compound	case	functional	remark	Ea from the adsorbed state [eV]	ΔETS (relative to the separated reactants) [eV]	ETS − E_products(ads) [eV]	overall barrier including desorption (largest rise from any state to a later one) [eV]
SiO₂(0001) (α-quartz) with a surface hydroxyl density of 9.7 nm⁻² in the form of geminal silanols	etch step (*O)SiF3 + HCl(g) → *OH + SiClF3(g) (HCl breaking the last Si-O back bond; once the site has reacted with 1 HF), 1.44 nm² cell	RPBE//r2SCAN+rVV10	r2SCAN+rVV10 missed its lab check on barriers	1.76	1.81	2.14	1.81